First-principles data

Task: estimate the HSE06 hybrid DFT result for polar orthorhombic (Pca21) ZrO2 with N on 3.12% of the anion sites and Cl on 3.12% of the anion sites (cell and ions relaxed to zero stress, Zr32O60N2Cl2 cell, single-domain state, 1 along the long axis, 3 along P measured from the fluorite phase) (remark: not checked against measurements).
Answer: piezoelectric constant d33 -1.6 pm/V, piezoelectric constant d31 -5.2 pm/V, piezoelectric constant d32 -3.0 pm/V, piezoelectric constant d15 -5.3 pm/V, piezoelectric constant d24 6.5 pm/V and piezoelectric constant d33,f of a clamped film (along c) -3.80 pm/V

Q: What does r2SCAN meta-GGA give for F trapped at a vacancy in V in Im-3m (F next to 5 V) (remark: run without spin, though r2SCAN would give the crystal moments)?
A: The Bader charge of F is -0.84 e and the Bader volume of F is 8.9 Å³.

Task: estimate the collision-limit rate theory on PBE0-D3(BJ)//ωB97X-D3(BJ) result for the gas-phase ligand exchange Ti(CH3CH(CH3)O)4 + Al(CH3)3 → Ti(CH3CH(CH3)O)3(CH3) + Al(CH3CH(CH3)O)(CH3)2 (remark: not checked against measurements; no saddle was found, and the real rate may be far lower; the pair may be trapped as a complex).
Answer: log10 of an upper bound on the rate constant in cm³ molecule⁻¹ s⁻¹ (100 °C, high-pressure limit) -10.4, log10 of an upper bound on the rate constant in cm³ molecule⁻¹ s⁻¹ (200 °C, high-pressure limit) -10.0, log10 of an upper bound on the rate constant in cm³ molecule⁻¹ s⁻¹ (300 °C, high-pressure limit) -9.8 and log10 of an upper bound on the rate constant in cm³ molecule⁻¹ s⁻¹ (400 °C, high-pressure limit) -9.6

Q: What does RPBE//rev-vdW-DF2 give for the reaction Al(C2H5)(dmap)* → Al(dmap)* + C2H5* on Al/Cu-terminated θ-CuAl2(101) (dmap: 1-dimethylamino-2-propoxide)?
A: The activation barrier from the adsorbed reactant is 1.11 eV.